Simulation summary

At the HSEsol level, a (010)-oriented surface of Ga2In2BAs5 (Cm, No. 8) (4.0 Å film) shows an electron affinity of 3.60 eV.
At the r2SCAN+D3(BJ) level, a (11-20)-oriented surface of ZnPdF6 (R-3, No. 148) (10.0 Å film) shows a VBM depth below vacuum of 8.96 eV.
At the r2SCAN+D3(BJ) level, Li5C9PO10 (Cm, No. 8) (middle pair) shows a pair interaction energy E_int (negative values indicate attraction) of -1.391 eV.
According to BEEF-vdW, a 2D form of CrGe2F6 (P-1, No. 2) (2 layers) has a magnetic moment of 0.44 μB per atom.
According to DFT (r2SCAN), the (110) surface of MnP-type PdGe (Pnma) (7.6 Å film) has a mean nearest-neighbour (NN) spacing of 2.451 Å, a film thickness (nucleus to nucleus) of 6.687 Å and a minimum interatomic distance of 2.398 Å.
According to HISS, a (010)-oriented surface of ordered Hg0.5Zn0.5S (Cm, No. 8) (5.9 Å film) has a calculated lowest direct band-gap energy E_dir of 2.851 eV.
According to MVS, ordered Hf0.75Ti0.25SSe (Cm, No. 8) has a hole effective mass (harmonic mean over directions) of 0.303 m_e.
At the DFT (PBEsol) level, BeSiAs2 (Pmn21, No. 31) shows a B0 of 79 GPa.